{"compound": "KMn2Se2", "space_group": "Fmmm", "method": "DFT (r2SCAN)", "calculated band gap [eV]": 0.00}
{"compound": "monticellite (CaMgSiO4)", "method": "G0W0 with the Bethe-Salpeter equation (from r2SCAN)", "calculated optical gap by G0W0 and the Bethe-Salpeter equation [eV]": 7.26, "energy of the lowest direct exciton by G0W0 and the Bethe-Salpeter equation [eV]": 7.26, "calculated binding energy of the exciton that the optical gap counts [eV]": 0.76}
{"compound": "BiOsTcO6", "space_group": "P-31c, trigonal", "method": "DFT (r2SCAN)", "net moment [μB per atom]": 0.00}
{"compound": "CsCrO3F", "space_group": "Cc", "method": "DFT (r2SCAN)", "net moment [μB per atom]": 0.00}
{"compound": "Li4SnS4", "space_group": "C2/c, monoclinic", "method": "DFT-PBEsol", "volume [Å³ per atom]": 18.7}
{"compound": "C14 ZrAl2", "space_group": "P63/mmc", "method": "DFT (r2SCAN)", "density [g/cm³]": 4.58, "energy above competing phases [meV/atom]": -57, "cohesive energy [eV/atom]": 4.90, "states at Fermi level [per eV per atom]": 0.32, "lab value": "density = 4.561 g/cm³ (X-ray density)"}
{"compound": "La2LuTiO6", "space_group": "P21/c", "method": "DFT (r2SCAN)", "net moment [μB per atom]": 0.10}
{"compound": "Fr2AgTaSe4", "space_group": "C2, monoclinic", "method": "hybrid DFT (HSE06)", "calculated least direct gap [eV]": 2.98}
{"compound": "BSF", "space_group": "Amm2, orthorhombic", "method": "rev-vdW-DF2", "net moment [μB per atom]": 0.00}
{"compound": "Li3Ni3CoO8", "space_group": "R-3m, rhombohedral", "method": "DFT (r2SCAN)", "density [g/cm³]": 4.89, "energy above competing phases [meV/atom]": 50, "cohesive energy [eV/atom]": 4.54, "states at Fermi level [per eV per atom]": 0.28}
{"compound": "K2SiTe3", "space_group": "C2/m, monoclinic", "method": "hybrid DFT (HSE06)", "calculated band gap [eV]": 1.49}
{"compound": "Pd2SI2", "space_group": "I41/amd", "method": "hybrid DFT (HSE06)", "calculated band gap [eV]": 1.54}
{"compound": "MnMo2O4", "space_group": "I4_1/amd, tetragonal", "system": "element: Mo", "method": "PBEsol+U+V (U and V by linear response)", "largest moment of an atom by PBEsol+U+V [μB]": 4.09}
{"compound": "OsSi3P3H", "space_group": "Cmc2_1, orthorhombic", "method": "an optimally tuned hybrid (PBE-based, with a spin-orbit correction)", "calculated excess of the least direct gap over the band gap, by the optimally tuned hybrid [eV]": 0.25}
{"compound": "Tl2MnF6", "space_group": "Fm-3m, cubic", "method": "r2SCAN+U", "volume [Å³ per atom]": 17.0}
{"compound": "InTaF6", "space_group": "P-31c, trigonal", "method": "DFT-PBE", "density [g/cm³]": 3.25, "energy above competing phases [meV/atom]": 3, "cohesive energy [eV/atom]": 5.12}